DFT results

Within PBE, the (11-20) surface of InBNP (R3m) (8.5 Å film) is found to have a mean NN distance of 1.774 Å, a slab thickness between the outermost nuclei of 6.893 Å and a separation of the closest pair of atoms of 1.402 Å.